Simulation summary

Crystal & Space group & Functional & net spin moment [μB/atom] \\
\hline
Y$_2$Cu$_3$Ga$_5$ & P4mm & PBEsol & 0.00 \\
MnFe$_6$Co$_2$ & C2/m & r2SCAN & 2.55 \\
Pd$_7$Ge & Fm-3m & r2SCAN & 0.00 \\
rock-salt NaF & Fm-3m & r2SCAN & 0.00 \\